Simulation summary

Task: estimate the LDA (VWN) result for NiLa2Si (space group R3m, #160).
Answer: mean density of states in a window of roughly ±0.2 eV centred on EF 0.806 states/eV per atom and mean Fermi velocity ⟨vF⟩ 2.723 10⁵ m/s

Q: What does HSE06 give for Al2ScLa (space group P4/mmm, #123)?
A: The mean density of states in a window of roughly ±0.2 eV centred on EF is 0.406 states/eV per atom and the mean Fermi velocity ⟨vF⟩ is 5.072 10⁵ m/s.

Q: What does HLE17 give for GaScB2N4 (space group Cmmm, #65)?
A: The mean density of states in a window of roughly ±0.2 eV centred on EF is 0.202 states/eV per atom.

Task: estimate the LAK result for MoSiC2 (space group Pmn2_1, #31).
Answer: mean density of states in a window of roughly ±0.2 eV centred on EF 0.613 states/eV per atom

Q: What does AM05 give for AlAu2Zn (space group P4/mmm, #123)?
A: The mean density of states in a window of roughly ±0.2 eV centred on EF is 0.216 states/eV per atom and the mean Fermi velocity ⟨vF⟩ is 13.23 10⁵ m/s.

Q: What does r2SCAN+SOC give for Ga3InN3As (space group P3m1)?
A: The mean density of states in a window of roughly ±0.2 eV centred on EF is 0.123 states/eV per atom.

Task: estimate the r2SCAN+rVV10+SOC result for SnZnRhIr (space group F-43m, #216).
Answer: mean density of states in a window of roughly ±0.2 eV centred on EF 0.500 states/eV per atom and mean Fermi velocity ⟨vF⟩ 3.970 10⁵ m/s

Task: estimate the r2SCAN+SOC result for Ba2N2H (space group C2/c, #15) (+2% biaxial (001) strain at constant perpendicular cell length).
Answer: mean density of states in a window of roughly ±0.2 eV centred on EF 0.412 states/eV per atom, strain energy per atom 3.146 meV atom⁻¹ and average in-plane stress (tensile positive) 1.148 GPa